First-principles data

amorphous SiO2 surface of 4.1 OH/nm² carrying the O-WCl4* product of the WCl5 step O-H* + WCl5 → O-WCl4* + HCl, reaction WCl4* + H2 → WHCl3* + HCl, 1.45 nm² surface unit cell / optB88-vdW//r2SCAN+rVV10 (remark: not checked against measurements; one patch of a glass that a learned potential made; the precursor's own reaction is doubtful; the saddle may be that of another motion; the slab has a lower form) / activation energy Ea referenced to the adsorbed state: 1.00 eV / transition-state energy relative to the separated reactants: 0.91 eV
amorphous HfO2 surface with an OH density of 6.7 nm⁻², reaction O-H* + Hf(NEtMe)4 → O-Hf(NEtMe)3* + HNEtMe (Hf(NEtMe)4 = tetrakis(ethylmethylamido)hafnium) at a full inhibitor layer of (dimethylamino)trimethylsilane (bound by SiMe3(NMe2) + H* → SiC3H9* + C2H7N; 2.5 per nm²), less one molecule per cell,, supercell area 1.19 nm², p_gas = 10 Pa / transition-state theory on r2SCAN+rVV10 (remark: not checked against measurements; crowded by its periodic images; from a constrained structure, not a true saddle; one patch of a glass that a learned potential made; the top may be a constrained point on the way into the layer; with estimated vibrations) / log10 of the first-order rate constant for reaction of the adsorbed species, in s⁻¹, at 250 °C: 2.9
bare TiN(100) surface, reaction MoO2Cl2 → MoO2Cl* + Cl* at a full inhibitor layer of 1,2-ethanedithiol (bound by ethanedithiol → C2H5S2* + ½ H2; 3.4 per nm²), supercell area 1.78 nm², p_gas = 10 Pa / transition-state theory on optB88-vdW//r2SCAN+rVV10 (remark: not checked against measurements; from a constrained structure, not a true saddle; the inhibitors move aside, over an unknown barrier; the reference layer relaxed to a lower form; with estimated vibrations) / log10 of the first-order rate constant for reaction of the adsorbed species, in s⁻¹, at 400 °C: 6.1
Cu (110), bare, reaction Hf(NMe2)4 → Hf(NMe2)3* + NMe2* (Hf(NMe2)4 = tetrakis(dimethylamido)hafnium) at a full inhibitor layer of aniline (bound by aniline → C6H6N* + ½ H2; 3.7 per nm²), supercell area 1.08 nm², p_gas = 10 Pa / transition-state theory on rev-vdW-DF2//r2SCAN+rVV10 (remark: not checked against measurements; an unconfirmed saddle; with estimated vibrations) / log10 of the first-order rate constant for reaction of the adsorbed species, in s⁻¹, at 250 °C: -15.2
W (110), bare, reaction Mo(cht)(CO)3 → Mo(cht)(CO)2* + CO* (Mo(cht)(CO)3 = tricarbonyl(cycloheptatriene)molybdenum) at a full inhibitor layer of butanal (bound by butanal → C4H7O* + ½ H2; 4.0 per nm²), less one molecule per cell,, supercell area 1.48 nm², p_gas = 10 Pa / transition-state theory on rev-vdW-DF2//r2SCAN+rVV10 (remark: not checked against measurements; a higher saddle may lie on the way; a spectator ligand has slipped on or left its metal; from a constrained structure, not a true saddle; the inhibitors move aside, over an unknown barrier; with estimated vibrations) / log10(k_−1/s⁻¹) for the reverse step at 250 °C: 7.5
Ru (0001), bare, reaction Ru(EtCp)2 → C14H17Ru* + H* (by C-H scission; Ru(EtCp)2 = bis(ethylcyclopentadienyl)ruthenium) at a full inhibitor layer of 1-hexene (bound by BuCHCH2 → C6H11* + ½ H2; 4.4 per nm²), 1.57 nm² surface unit cell / r2SCAN+rVV10 (remark: not checked against measurements) / transition-state energy relative to the separated reactants: 1.27 eV / activation energy Ea referenced to the adsorbed state: 2.06 eV / transition-state energy difference between the inhibited and uninhibited surfaces (inhibited − uninhibited, each at its best site): 3.56 eV / reaction energy to the adsorbed products, relative to the separated reactants: 0.50 eV